## Pb₂CdS₃ (I4/mmm)
MACE-MPA-0 (machine-learned potential) results
formation energy: -0.51 eV per atom

## Nb₂CoIr (Pmn2₁), -3% (010) biaxial strain
r2SCAN results
atomic volume: 15.6 A^3/atom

## tetragonal hafnium dioxide, +1.6% [110] uniaxial strain
r2SCAN results
ΔE vs. the undeformed cell: 3.930 meV/atom
uniaxial normal stress (compression negative): 7.488 GPa

## GeNi₆Ga (P4/mmm)
PBEsol results
formation energy: -0.34 eV per atom

## TiNbCo₄ (Pmma)
PET-OMat-S (machine-learned potential) results
ΔE vs. F4̄3m order: 3.962 meV/atom

## Ti₅Fe₄Au (P4/mmm)
r2SCAN+rVV10 results
atomic volume: 13.4 A^3/atom

## Sn₄CdS₄Te (I4/m)
PBEsol results
formation energy: -0.40 eV per atom

## Y₄SnWS₂ (P2/m)
PBEsol results
remark: doubtful: it relaxed to a cell whose proportions differ from the given one's by over 8%
N(E) within ~0.2 eV of E_F: 0.659 states/eV per atom
VRH shear modulus G: 33.93 GPa
polycrystalline Young's modulus (Hill): 89.85 GPa
Poisson's ratio (Voigt–Reuss–Hill average): 0.324
polycrystalline longitudinal sound velocity: 4.445 km/s
shear sound speed (polycrystalline): 2.268 km/s

## Ta₅Sn₃ (I4/mcm)
PET-MAD-S 1.6 (machine-learned potential) results
elastic modulus C44: 42.31 GPa
Poisson's ratio (Voigt–Reuss–Hill average): 0.303
polycrystalline longitudinal sound velocity: 4.362 km/s
shear sound speed (polycrystalline): 2.320 km/s
elastic-constant Debye temperature T_D: 288.7 K

## PdPbF₆ (R3̄m)
N12 results
remark: without LO-TO splitting
maximum zone-center phonon frequency (no LO-TO splitting): 563 1/cm

## Fe₃Co₃Ni (I4mm), -2.4% (110) biaxial strain
SevenNet-l3i5 (machine-learned potential) results
remark: doubtful: it relaxed to a cell whose proportions differ from the given one's by over 8%
ΔE vs. the undeformed cell: 15.15 meV/atom
avg. in-plane stress (+ = tension): -8.922 GPa

## Pd₇Ag (Fm3̄m)
LDA+SOC results
N(E) within ~0.2 eV of E_F: 1.588 states/eV per atom
VRH shear modulus G: 60.55 GPa
polycrystalline Young's modulus (Hill): 166.0 GPa
elastic modulus C11: 259.7 GPa
elastic modulus C12: 192.1 GPa
elastic modulus C44: 89.42 GPa

## MgW₅Se₈ (F4̄3m)
HSE06 results
calculated E_g^dir: 0.726 eV
hole conductivity effective mass (directional harmonic mean): 1.248 m_0

## MgAl2Se4 (Ima2), C2 order
HSE06 results
calculated E_g: 2.50 eV

## HfSeTe (I212121)
GW (G0W0@r2SCAN) results
onset of the high-absorption region (α ≥ 10/μm): 3.046 eV
reflectivity at 589 nm: 19.54 %
index of refraction at 589 nm: 2.585
extinction coefficient at 589 nm: 0.000
index of refraction at 193 nm: 2.079
extinction coefficient at 193 nm: 1.468

## HfCrNb₂C₄ (C2/m), FM ordering
MS-PBEl results
N(E) within ~0.4 eV of E_F: 0.284 states/eV per atom
spin polarisation near the Fermi level: -4.02 %
largest atomic spin magnetic moment: 2.302 μ_B